Task: estimate the DD-r2SCANH with spin-orbit coupling result for Y₂ZrO₅ (Pnma).
Answer: theoretical electronic band gap 5.51 eV

In experiments on Tl2Te3 (C2/c), the band gap is 0.7 eV.
Q: What does HSE06 give for Tl₂Te₃ (C2/c)?
A: The theoretical electronic band gap is 1.10 eV.

Q: What does DD-RSH-CAM with spin-orbit coupling give for Al₅As₃Se₃ (Pmm2)?
A: The theoretical electronic band gap is 2.36 eV.

Q: What does r2SCAN give for Zr₁₀Al₃Sb₃ (P6̄2m)?
A: The theoretical electronic band gap is 0.00 eV.